Computed values

Na2CN2 in C2/m, (100) surface, 11.8 Å film by HSE06 hybrid DFT => theoretical Eg 3.36 eV
CuInGa3 in P21/m, (010) surface, 3.9 Å film by DFT (PBEsol) => theoretical Eg 0.00 eV
(0001) ScPt2Zn2Ga2 surface in R-3m, 6.9 Å film by HSE06 hybrid DFT => theoretical Eg 0.00 eV
(100) CoTi2Ge2 surface in P4/mbm, 6.1 Å film by r2SCAN meta-GGA => theoretical Eg 0.00 eV